Simulation summary

Calculations on MnRh4 in I4/m with r2SCAN with spin–orbit coupling yield a magnetocrystalline anisotropy constant of -0.10 MJ/m³ and a magnetic anisotropy ΔE of -0.044 meV per magnetic atom.
With DFT-r2SCAN, we obtain for AgSc2Zr in Imm2 a ΔE_f of -0.05 eV/atom.
Calculations on AcBa2O6Sb in C2/m with DFT-r2SCAN yield a m_h* (∥ c) of 3.2 m0, an effective hole mass m_h along the reciprocal axis a* of 5.4 m0 and a m_h* (∥ b) of 5.5 m0.
With DFT-r2SCAN, we obtain for Ag2F8Mg3 in C2/m a principal EFG component V_zz at the Ag site of -3.74 ×10²¹ V/m² and an EFG asymmetry parameter η at the Ag site of 0.43.